Computed values

Within r2SCAN meta-GGA, S at a Σ = 13 (510)[001] symmetric tilt GB in face-centred cubic Cu (X_Cu substitutional at the GB, distance to GB plane 1.2 Å, one X atom per 0.98 nm²) (remark: this method missed its lab check) is found to have a segregation energy relative to a substitutional site in bulk Cu (negative = favorable segregation) of -1.09 eV.